compound; case; functional; remark; result
near-interfacial oxygen vacancy in the SiO₂/Si(001) system; distance from interface 1 into the amorphous SiO₂: 1.1 Å; HISS; "one site in one model; a metastable level in HSE06; the same calculation in HSE06 missed its lab check"; Et − Ev (+2/+1), Si 0.70 eV
near-interface V_O–H complex for Al-doped HfO₂/SiO₂ on Si(001); 0.5 Å into the amorphous SiO2 from interface 2, the first interface of SiO2 with HfO2; HISS; "one site in one model; one charge is only metastable; the passivant doesn't stay bonded at the defect; the same calculation in HSE06 missed its lab check"; Et − Ev (0/-1), Si -0.38 eV
single Si vacancy in the near-interface region of Si₄O₅N₂ on (001)-oriented Si; 5.1 Å into the Si from interface 1, at a site bonded to 4 Si; HISS; "one site in one model; a nearby site is lower; a lower state of another sort isn't counted; the same calculation in HSE06 missed its lab check"; Et − Ev (0/-1), Si 1.39 eV
an O vacancy with added Cl near the interface of HfO2 on Si(001); 0.3 Å into the amorphous HfO2 from interface 1, the upper (001) face of Si against HfO2; HSE06 hybrid DFT; "one site in one model; one charge is only metastable; the defect moves or rebonds away from this site; includes a wider rearrangement of the stack; this method missed its lab check"; Et − Ev (+1/-1), Si 1.33 eV
single Si vacancy in the near-interface region of Si₃N₄ on (001)-oriented Si; 2.5 Å into the Si from interface 1, at a site bonded to 4 Si; HSE06 hybrid DFT; "one site in one model; includes a wider rearrangement of the stack; the carrier is trapped on other atoms nearby; its rebonding leaves an atom further out short of a bond; not converged with the cell's size; this method missed its lab check"; "Et − Ev (+1/0), Si 0.43 eV; thermodynamic transition level (+1/0), energy below the conduction band minimum of Si 0.70 eV; ε(+1/0) − E_VBM, a-Si₃N₄ 1.95 eV; energy from the +1/0 transition level up to the amorphous Si₃N₄ CBM 2.49 eV; Et − Ev (0/-1), Si 0.65 eV; thermodynamic transition level (0/-1), energy below the conduction band minimum of Si 0.48 eV"